DFT results

Within ωB97M(2) with measured sublimation enthalpies and rev-vdW-DF2's formation energy of the solid, the reaction W((CH3)3CN)2(N(CH3)2)2(g) + 2 SiH3CH3(g) → WSi2(s) + 2 CH3C(CH2)CH3(g) + 2 CH3NCH2(g) + 2 HCN(g) + 7 H2(g) (remark: the same calculation in ωB97M-V missed its lab check) is found to have an enthalpy change of the reaction at 298 K of 6.48 eV.
Within CCSD(T) with measured sublimation enthalpies, the reaction Rh(CH2CHCH2)(CO)2(g) + 5/2 HCHO(g) → Rh(s) + CH3CHCH2(g) + 9/2 CO(g) + 2 H2(g) is found to have an enthalpy change of the reaction at 298 K of -0.10 eV.
the reaction Co(CO)3(NO)(g) + 5/2 H2(g) → Co(s) + 3 CO(g) + NH3(g) + H2O(g) was studied in ωB97M-V with measured sublimation enthalpies (remark: this method missed its lab check), where its enthalpy change of the reaction at 298 K equals -3.54 eV.
the reaction Ru(EtCp)2(g) + SiH4(g) → RuSi(s) + 2 cyclo[C(CHCH3)CHCHCHCH](g) + 3 H2(g) was studied in CCSD(T) with measured sublimation enthalpies and rev-vdW-DF2's formation energy of the solid, where its enthalpy change of the reaction at 298 K equals 1.29 eV.
the overall ALD reaction RuCl4(g) + 2 CH3OH(g) → Ru(s) + 2 HCHO(g) + 4 HCl(g) was studied in ωB97M-V with measured sublimation enthalpies (remark: this method missed its lab check), where its enthalpy change of the reaction at 298 K equals -0.99 eV.
Within ωB97M(2) with measured sublimation enthalpies and rev-vdW-DF2's formation energy of the solid, the reaction 2 Rh(acac)(CO)2(g) + 11 AlH3(N(CH3)3)(g) → Rh2Al9(s) + 2 AlH2(acac)(g) + 11 N(CH3)3(g) + 4 CO(g) + 29/2 H2(g) (acac: acetylacetonate) (remark: the same calculation in ωB97M-V missed its lab check) is found to have an enthalpy change of the reaction at 298 K of -5.00 eV.
Within CCSD(T) with measured sublimation enthalpies and rev-vdW-DF2's formation energy of the solid, the reaction 2 NiCp2(g) + SiH3N(CH3)2(g) → Ni2Si(s) + 4 CpH(g) + CH3NCH2(g) is found to have an enthalpy change of the reaction at 298 K of -0.79 eV.
the reaction Co(CO)3(NO)(g) + 2 SiH3CH3(g) → CoSi2(s) + 3 CO(g) + 2 H2(g) + NO(g) + 2 CH4(g) was studied in ωB97M-V with measured sublimation enthalpies and rev-vdW-DF2's formation energy of the solid (remark: this method missed its lab check), where its enthalpy change of the reaction at 298 K equals -1.57 eV.
Within CCSD(T) with measured sublimation enthalpies and rev-vdW-DF2's formation energy of the solid, the reaction consuming 2 RuH2(PF3)4(g) and 9 SiH2Cl2(g) and releasing 6 SiHCl3(g), 8 PF3(g) and 8 H2(g) per Ru2Si3(s) formed is found to have an enthalpy change of the reaction at 298 K of 0.52 eV.
Within ωB97M(2) with measured sublimation enthalpies, IrH(PF3)4(g) + 1/8 (CH3)3CNH2(g) → Ir(s) + 4 PF3(g) + 1/2 CH4(g) + 1/8 NH3(g) (remark: the same calculation in ωB97M-V missed its lab check) is found to have an enthalpy change of the reaction at 298 K of 2.78 eV.
the reaction Ti(C6H6)2(g) + 1/2 [AlI3]2(g) + 3/2 H2(g) → TiAl(s) + 2 C6H6(g) + 3 HI(g) was studied in ωB97M-V with measured sublimation enthalpies and rev-vdW-DF2's formation energy of the solid (remark: this method missed its lab check), where its enthalpy change of the reaction at 298 K equals 1.69 eV.
Within CCSD(T) with measured sublimation enthalpies and rev-vdW-DF2's formation energy of the solid, the reaction 3 Rh(Me-amd)(CO)2(g) + 2 Si2H6(g) → Rh3Si4(s) + 3/2 CH3CHNCH3(g) + 3/2 CH3NCCH2(g) + 3 HCN(g) + 6 CO(g) + 9 H2(g) (Me-amd: N,N'-dimethylacetamidinate) is found to have an enthalpy change of the reaction at 298 K of 1.27 eV.
the reaction TiCpCl3(g) + 12 Al(CH3)2Cl(g) + 5 H2(g) → Al3Ti(s) + 6 Al(CH3)Cl2(g) + 3 AlCl(g) + 23 CH3(g) was studied in ωB97M(2) with measured sublimation enthalpies and rev-vdW-DF2's formation energy of the solid (remark: the same calculation in ωB97M-V missed its lab check), where its enthalpy change of the reaction at 298 K equals 42.97 eV.
Within CCSD(T) with measured sublimation enthalpies, the reaction of Mo(CH2CHCHCH2)3 gas with 6 HCHO gas to form solid molybdenum, 6 C2H2(g), 6 CO(g) and 9 H2(g) is found to have an enthalpy change of the reaction at 298 K of 10.50 eV.
the reaction Ni(iPr-amd)2(g) → Ni(s) + 2 CH3CH(CH3)NC(CH3)NC(CH3)CH3(g) + H2(g) (iPr-amd: N,N'-diisopropylacetamidinate) was studied in ωB97M-V with measured sublimation enthalpies (remark: this method missed its lab check), where its enthalpy change of the reaction at 298 K equals 0.58 eV.
the reaction 7/4 TiI4(g) + 1/2 Si2Cl6(g) + 7/2 H2(g) → TiSi(s) + 3/4 TiCl4(g) + 7 HI(g) was studied in ωB97M(2) with measured sublimation enthalpies and rev-vdW-DF2's formation energy of the solid (remark: the same calculation in ωB97M-V missed its lab check), where its enthalpy change of the reaction at 298 K equals 4.75 eV.
the reaction Mo(N(CH3)2)4(g) + Si2H6(g) → MoSi2(s) + 4 HN(CH3)2(g) + H2(g) was studied in ωB97M(2) with measured sublimation enthalpies and rev-vdW-DF2's formation energy of the solid (remark: the same calculation in ωB97M-V missed its lab check), where its enthalpy change of the reaction at 298 K equals -3.97 eV.
Ti(C6H6)2(g) + 2 SiCl4(g) + 4 H2(g) → TiSi2(s) + 2 C6H6(g) + 8 HCl(g) was studied in ωB97M-V with measured sublimation enthalpies and rev-vdW-DF2's formation energy of the solid (remark: this method missed its lab check), where its enthalpy change of the reaction at 298 K equals 3.60 eV.
Within ωB97M(2) with measured sublimation enthalpies and rev-vdW-DF2's formation energy of the solid, the reaction 2 Ir(CH2CHCH2)(CO)3(g) + 9 Al(CH3)3(g) → Ir2Al9(s) + 33/2 C2H2(g) + 6 CO(g) + 29 H2(g) (remark: the same calculation in ωB97M-V missed its lab check) is found to have an enthalpy change of the reaction at 298 K of 43.48 eV.
Ni(CH2CHCH2)2(g) + 2/3 Si3H8(g) → NiSi2(s) + 2 CH3CHCH2(g) + 5/3 H2(g) was studied in CCSD(T) with measured sublimation enthalpies and rev-vdW-DF2's formation energy of the solid, where its enthalpy change of the reaction at 298 K equals -3.19 eV.
Within ωB97M-V with measured sublimation enthalpies and rev-vdW-DF2's formation energy of the solid, the reaction 11 Al(C2H5)3(g) + [RuCl4]2(g) → Ru2Al3(s) + 8 Al(C2H5)2Cl(g) + 17/2 C2H4(g) + 17/2 C2H6(g) (remark: this method missed its lab check) is found to have an enthalpy change of the reaction at 298 K of -16.72 eV.
Within ωB97M(2) with measured sublimation enthalpies and rev-vdW-DF2's formation energy of the solid, the reaction Co(iPr-dad)2(g) + 1/2 Si2H6(g) → CoSi(s) + 2 CH3CH(CH3)NCCHNC(CH3)CH3(g) + 7/2 H2(g) (iPr-dad: 1,4-diisopropyl-1,4-diazabutadiene) (remark: the same calculation in ωB97M-V missed its lab check) is found to have an enthalpy change of the reaction at 298 K of 2.39 eV.
Within CCSD(T) with measured sublimation enthalpies and rev-vdW-DF2's formation energy of the solid, the reaction IrCp(CO)2(g) + 2 Al(CH3)3(g) → IrAl(s) + Al(CH3)2Cp(g) + C2H4(g) + 2 CO(g) + 2 CH4(g) is found to have an enthalpy change of the reaction at 298 K of -1.37 eV.
the reaction Ir(acac)(CO)2(g) + 6 Al(CH3)2Cl(g) → IrAl3(s) + AlH2(acac)(g) + 2 AlCl3(g) + 6 C2H2(g) + 2 CO(g) + 11 H2(g) (acac: acetylacetonate) was studied in CCSD(T) with measured sublimation enthalpies and rev-vdW-DF2's formation energy of the solid, where its enthalpy change of the reaction at 298 K equals 14.67 eV.